| Compound | Space group | Functional | Frequency of the lowest Γ-point optical mode (negative values denote imaginary frequencies) [cm-1] | Isotropic average of the lattice thermal conductivity tensor at 300 K [W m⁻¹ K⁻¹] | Phonon thermal conductivity perpendicular to the c-axis at 300 K [W m⁻¹ K⁻¹] | Lattice thermal conductivity κL along c at 300 K [W m⁻¹ K⁻¹] | Tr(κL)/3 at 300 K with zero isotopic mass variance [W m⁻¹ K⁻¹] |
|---|---|---|---|---|---|---|---|
| SrZnOS | P63mc | PET-MAD-S 1.6 (machine-learned potential) | 65.31 | 4.936 | 5.314 | 4.178 | 5.013 |